According to DD-PBE0 on HSE06 geometries, a pair made of Ga-site In and a Ga vacancy (In_Ga–V_Ga) in GaN (charge 0, spin 3/2, about Cs symmetry, nucleus: Ga with 4 N at 1.93 to 1.94 Å, 3.91 Å from the atom with the most spin, mean of 2 alike) has a C_Q(⁶⁹Ga) of 7.28 MHz and a site spin magnetisation (Voronoi-cell integration) of -0.001 electrons.

At the DD-PBE0 on HSE06 geometries level, a pair made of Ga-site Li and Ga-site Zn (Li_Ga–Zn_Ga) in monoclinic Ga2O3 (charge 0, spin 1/2, on the Ga site with 4 O at a mean 1.84 Å and the Ga site with 4 O at a mean 1.84 Å, about C1 symmetry, nucleus: Ga with 6 O at 1.94 to 2.09 Å, 1.98 Å from the atom with the most spin) shows a C_Q(⁶⁹Ga) of 11.5 MHz and a site spin magnetisation (Voronoi-cell integration) of -0.005 electrons.